CuLa2LiO2S2 (P-4m2), (100) plane strained biaxially by +1.6% by r2SCAN (remark: without LO-TO splitting) -> highest phonon wavenumber at q = 0 (without LO–TO splitting) 480 cm-1
zinc silicon nitride (R3m) by MACE-MPA-0 (machine-learned potential) -> softest optical mode frequency at q = 0 (negative if unstable) 153.7 cm-1
Cd4Hg2S3Se3 (P3m1) by r²SCAN+D4 -> hole effective mass (harmonic mean over directions) 0.164 m₀
Al2GaSc2N5 (I-4m2), in the In2GaAl2N5 lattice by PBEsol -> static k value 11.7
KClF (I4/mmm) by mBEEF -> atomic volume 22.7 Å^3/atom
B3N2P (C222), at p = 6 GPa by LAK -> computed direct band gap 2.016 eV
TiZr4NbN6 (P4mm) by r2SCAN -> atomic volume 11.5 Å^3/atom
TaPd (P4/nmm) by SCAN -> atomic volume 16.1 Å^3/atom
BiAuS2 (R-3m), (0001) plane strained biaxially by +0.75% by GW (G0W0@HSE06) -> computed energy band gap 1.31 eV
LiO (C2/m), -1.2% uniaxial strain along [010] by PET-OMat-S+D3(BJ) (machine-learned potential) -> energy difference ΔE with respect to the unstrained lattice 0.488 meV per atom, uniaxial tensile stress (negative in compression) -1.357 GPa
Zr3C2 (R-3c) by PBEsol -> D(E) averaged from about 0.2 eV below to about 0.2 eV above EF 0.568 states/eV per atom, polycrystalline shear modulus in the Voigt-Reuss-Hill approximation 83.04 GPa, modulus of elasticity (Hill average) 216.7 GPa, elastic constant C11 285.2 GPa, elastic constant C12 158.7 GPa, elastic constant C13 110.3 GPa
elemental silver, uniaxial strain ε = +1.6% along [111] by AM05 -> D(E) averaged from about 0.2 eV below to about 0.2 eV above EF 0.263 states/eV per atom, ⟨vF⟩ 14.18 10⁵ m/s, intraband plasma frequency ωp (isotropic average) 9.172 eV, ab-plane unscreened plasma frequency 9.193 eV, ħω_p,c 9.132 eV, ρ0λ averaged over transport directions 8.415 10⁻¹⁶ Ω m² [lab value: unstrained Ag (Fm-3m): plasma energy = 9.17 eV (Drude fit to measured dielectric function), plasma energy = 9 eV (approximate, Drude plasma energy)]